Calculated properties

When orthorhombic ordered Sn0.5Ge0.5 (Pmna) (+1% [010] uniaxial strain) is calculated with r2SCAN, the lattice constant a is 4.309 Å, the lattice constant b is 8.806 Å, the lattice constant c is 6.081 Å, the density is 5.507 g/cm³, the mean distance to the nearest neighbour is 2.577 Å and the shortest distance from Sn to its first shell of neighbours is 2.663 Å.
When rhombohedral In2Hf2N (R-3m) (at p = 12 GPa) is calculated with r2SCAN, the change in volume is -8.005 %.
We ran HSE06 on W3Ge4 (I4/mmm) and found that its volume is 15.0 Å³ per atom.
We ran TM on trigonal Bi2Ni2LaMg (P-3m1) and found that its volume is 21.0 Å³ per atom.